First-principles data

TiP (R3m) / WC / N(E) within ~0.2 eV of E$_F$ 0.364 states/eV per atom / Fermi-surface average of v$_F$ 2.680 10⁵ m/s
tetragonal Mg-Y-Sc compound MgY$_2$Sc (P4/mmm, #123) / DFT (PBEsol) (remark: doubtful: it relaxed to a cell whose proportions differ from the given one's by over 8%) / N(E) within ~0.2 eV of E$_F$ 1.560 states/eV per atom / Fermi-surface average of v$_F$ 1.870 10⁵ m/s / VRH shear modulus G 18.27 GPa / Hill Young's modulus E$_H$ 48.07 GPa / elastic modulus C$_{11}$ 68.41 GPa / elastic modulus C$_{12}$ 24.21 GPa
orthorhombic W-Al compound W$_3$Al$_5$ (Pmmm, #47) / HSE03 / N(E) within ~0.2 eV of E$_F$ 0.432 states/eV per atom
tetragonal Ta-Hf compound Ta$_2$Hf$_5$ (I4/mmm, #139) / rMS-RPBEl / N(E) within ~0.2 eV of E$_F$ 1.420 states/eV per atom